Q: What does r²SCAN give for U2RhGa3 in P63/mmc?
A: The density is 11.90 g/cm³, the energy above competing phases is 44 meV/atom, the cohesive energy is 4.64 eV/atom and the states at Fermi level is 0.59 per eV per atom.

Q: What does HSE06 give for Ba24W6AsBrO48 in Fm-3m (non-spin-polarized)?
A: The density is 6.52 g/cm³.

Task: estimate the revTPSS result for SrMg4Ga2 in Cmmm.
Answer: density 3.27 g/cm³ and states at Fermi level 0.41 per eV per atom

Task: estimate the r²SCAN+rVV10 result for Li5ReN4 in Pmmn.
Answer: density 4.32 g/cm³, energy above competing phases -99 meV/atom and cohesive energy 4.34 eV/atom